Calculated properties

Formula  Space group  Case  Functional  Remark  Result
orthorhombic indium monoselenide (InSe)  Pnnm, No. 58  -  r2SCANh  -  energy at which optical absorption first reaches 10 per micrometre 2.304 eV; R at 589 nm 33.21 %; refractive index at 589 nm 3.719; imaginary part of the refractive index at 589 nm 0.052; refractive index at 193 nm 1.798; imaginary part of the refractive index at 193 nm 1.988
orthorhombic AgGaSeS  Pmm2, No. 25  3 + 3 superlattice  r2SCAN  -  enthalpy of formation -0.56 eV atom⁻¹
ZnCd5SeSTe4  P3m1  2 + 2 superlattice  r2SCAN  -  density 5.514 g cm⁻³; average nearest-neighbor distance 2.668 Å; lattice parameter a 4.451 Å; unit-cell edge length c 43.84 Å; average distance from S to its 4 nearest neighbors 2.600 Å; average distance from Se to its 4 nearest neighbors 2.661 Å
monoclinic OsRuN4  P2/m, No. 10  1 + 1 superlattice  MS-B86bl  -  enthalpy of formation 0.67 eV atom⁻¹
trigonal InCu5  P-3m1, No. 164  -  PBEsol  -  average volume per atom 13.4 Å³/atom
tetragonal Ca2MoWO8  I-4, No. 82  1 + 1 superlattice  PET-OMat-S (machine-learned potential)  -  Debye temperature from elastic constants 331.0 K
lutetium oxybromide (LuOBr)  -  two-dimensional structure  r2SCAN+D3(BJ)  -  computed band-gap energy 4.24 eV
orthorhombic Mg2TiNb2In  Amm2, No. 38  1 + 1 superlattice  PBEsol  -  density 5.869 g cm⁻³; average nearest-neighbor distance 2.872 Å; lattice parameter a 5.057 Å; length of lattice vector b 2.888 Å; unit-cell edge length c 15.39 Å; average distance from Mg to its 12 nearest neighbors 2.981 Å
rhombohedral Sc4AuCuAgCd  R3m, No. 160  1 + 1 superlattice  AM05  doubtful: it includes the strain energy of another functional's geometry  enthalpy of formation -0.41 eV atom⁻¹
trigonal Bi2Se2ICl  P3m1, No. 156  2 + 2 superlattice  HSE06+D3(BJ)  -  enthalpy of formation -0.66 eV atom⁻¹
InAl2PSb2  Imm2  -  HSE06  -  computed band-gap energy 1.56 eV
cubic MgVIrZn  F-43m, No. 216  -  LDA  -  isotropic shear modulus μ (Hill approximation) 56.73 GPa; VRH-averaged elastic modulus E 153.9 GPa; C11 215.4 GPa; C12 160.2 GPa; C44 91.47 GPa; highest Γ-point phonon frequency of the simulation cell 341.1 cm-1
TiGeO4  P21  2 + 2 superlattice  HSE06  doubtful  me* 1.93 m_e
trigonal Au2In2Sb  P-3m1, No. 164  -  PBEsol  -  average volume per atom 23.5 Å³/atom
trigonal Mg2Ag3Hg  P-3m1, No. 164  -  PBEsol  -  enthalpy of formation -0.19 eV atom⁻¹
orthorhombic Ni2MnFe  Pmmm, No. 47  3 + 3 superlattice  MEAM (force field)  -  bulk modulus B0 169 GPa